Computed values

Q: What does GGA-PBEsol give for Pb3SSeTe [P3m1]?
A: The m_h* (harmonic average over directions) is 0.524 mₑ.

Q: What does r2SCAN+D4 give for zinc-blende ZnS [F-43m] (-1% uniaxial strain along [001])?
A: The static dielectric constant is 8.
Measurements on unstrained ZnS (cubic, F-43m) find a static permittivity of 8.4.

Q: What does r²SCAN give for Hg4BeSTe4 [Imm2]?
A: The mass density is 7.355 g/cc, the average nearest-neighbor distance ⟨d_NN⟩ is 2.673 angstrom, the unit-cell parameter a is 4.357 angstrom, the lattice parameter b is 4.415 angstrom, the lattice constant c is 31.78 angstrom and the average Be-site bond length (4 nearest neighbors) is 2.437 angstrom.

Task: estimate the HSE06+D3(BJ) result for ZrPtSSe3 [Pm].
Answer: calculated energy band gap 0.5 eV

Q: What does PET-OMat-S (machine-learned potential) give for AlNiRuMo [F-43m]?
A: The cell volume per atom is 14 Å³/atom.

Task: estimate the GGA-PBEsol result for β-LiAl [Fd-3m].
Answer: cell volume per atom 16 Å³/atom

Q: What does r2SCAN+SOC give for TaCu2 [I4/mmm]?
A: The density of states N(E) averaged over approximately E_F ± 0.4 eV is 0.712 states/eV per atom.

Task: estimate the r²SCAN result for ZnCd5S4Te2 [P3m1].
Answer: calculated smallest direct gap 0.252 eV

Q: What does HSE give for Au4AgSn3 [Pmm2] (+2% uniaxial strain along [001])?
A: The density of states N(E) averaged over approximately E_F ± 0.2 eV is 0.337 states/eV per atom, the E_strain is 1.552 meV atom⁻¹ and the tension-positive uniaxial stress is 1.048 GPa.

Q: What does r2SCAN+D3(BJ)-ATM give for AgLiSn2Br6 [R3]?
A: The static dielectric constant is 18.

Task: estimate the GGA-PBEsol result for Nb2TaN3 [Imm2].
Answer: cell volume per atom 11 Å³/atom

Task: estimate the PET-OMAD-S (machine-learned potential) result for ordered Sn0.4Si0.6 [Imm2] (at 3 GPa).
Answer: wavenumber of the lowest-lying optical phonon at the Brillouin zone centre (negative if imaginary) 32.24 cm^-1